DFT results

sinoite (disilicon dinitride oxide), pair made of C incorporated on the N sublattice and Al incorporated on the Si sublattice, charge state 0, C1 symmetry; RPBE at r²SCAN's lattice; mean distance from C to 2 Si neighbours (for the defect's C) 1.818 Å